Computed values

| Compound | Symmetry | Method | Resistivity rise at 300 K [% per K] | Resistivity at 77 K [μΩ cm] | Resistivity of 8nm wire along best of three axes at 300 K [μΩ cm] | Current weighted mean free path at 300 K [nm] | Drude lifetime at 300 K [fs] | Electronic thermal conductivity by Wiedemann Franz at 300 K [W/(m K)] |
|---|---|---|---|---|---|---|---|---|
| Ag1 Sn2 Zr1 | P4/nmm | PBEsol + SOC | 0.35 | 5.1 | 47 | 6.6 | 11 | 25 |
| Ba1 In6 Pd1 | P4/mmm | r2SCAN | 0.34 | 3.6 | 28 | 11 | 11 | 44 |
| Pt2 Si1 Tm1 | Pnma | r2SCAN | 0.36 | 10 | 65 | 4.7 | 10 | 14 |
| HoRh2B2C | I4/mmm | r2SCAN | 0.40 | 2.6 | 31 | 7.8 | 11 | 38 |
| Ca1 Ni2 Zn3 | P6/mmm | r2SCAN | 0.36 | 2.8 | 14 | 7.6 | 13 | 43 |
| RhPtZn2 | Fm-3m | r2SCAN | 0.35 | 0.58 | 22 | 42 | 40 | 220 |
| orthorhombic BaNi₂P₄ | - | r2SCAN | 0.41 | 2.4 | 28 | 11 | 18 | 33 |
| La1 Ni1 Zn1 | P-62m | r2SCAN | 0.34 | 16 | 59 | 2.4 | 5.0 | 9.9 |
| Pt2 Si2 Sn1 | P6₃/mmc | PBEsol + SOC | 0.36 | 2.5 | 23 | 10 | 12 | 53 |
| TaNb2Mo3 | P4/mmm | PBEsol + SOC | 0.38 | 0.55 | 13 | 16 | 17 | 160 |
| Nd1 P1 Pd1 | P6₃/mmc | r2SCAN | 0.36 | 7.1 | 58 | 8.7 | 14 | 17 |
| Al1 Ni1 Tb1 | P-62m | r2SCAN | 0.36 | 8.1 | 32 | 3.4 | 7.9 | 16 |